Simulation summary

At the HSE level, cubic NaBaScWO6 (No. 216) shows a theoretical band gap of 3.8 eV.
According to HSE, CsRb2BiF6 (R3) (+1% biaxial strain in the (0001) plane) has a theoretical band gap of 6.2 eV.
At the GGA-PBEsol level, Hf2RhNi (P4/mmm) shows a theoretical band gap of 0.0 eV.
According to HSE, trigonal Ga4In2PSb5 (No. 156) (biaxial ε_∥ = -1.2%, (11-20) plane) has a theoretical band gap of 0.2 eV.
At the mTASK level, rhombohedral CdCN2 (No. 166) (uniaxially strained by +1.5% along [11-20]) shows a theoretical band gap of 3.6 eV.
According to HSE, Si3Ge2Sn (Imm2) has a theoretical band gap of 0.8 eV.
According to HISS, orthorhombic TaW3Mo4 (No. 47) (biaxial ε_∥ = -1.5%, (100) plane) has a theoretical band gap of 0.0 eV.
At the SCAN+rVV10 level, tetragonal Ca4PbTe5 (No. 139) shows a theoretical band gap of 1.4 eV.
According to LDA+SOC, TaV2N3 (P4/mmm) (on the lattice of TaNb2N3) has a theoretical band gap of 0.0 eV.
At the GGA-PBEsol level, Ti3C2Ga MAX phase shows a theoretical band gap of 0.0 eV.
At the SG4 level, orthorhombic Ge7C3 (No. 44) shows a theoretical band gap of 0.0 eV.
According to GGA-PBEsol, WVSiGe (Pmm2) (on the lattice of WTiSiGe) has a theoretical band gap of 0.0 eV.
According to TM, half-Heusler MnCoTe has a theoretical band gap of 0.0 eV.
According to HISS, trigonal Al3PAsSb (No. 156) has a theoretical band gap of 1.3 eV.
At the GGA-PBEsol level, tetragonal Ba2MgS2Br2 (No. 139) shows a theoretical band gap of 2.5 eV.
According to r²SCAN+rVV10, tetragonal HfSnSe (No. 129) has a theoretical band gap of 0.0 eV.